Within WC, InGeP (P6$_3$mc, #186) (-3% biaxial strain in the (11-20) plane) is found to have a calculated band gap of 0.00 eV.